{"formula": "Au3PdNi3La2", "sg": "Cm", "xc": "r²SCAN", "average distance from Pd to its 11 nearest neighbors [Å]": 2.941, "average distance from Au to its 11 nearest neighbors [Å]": 2.945}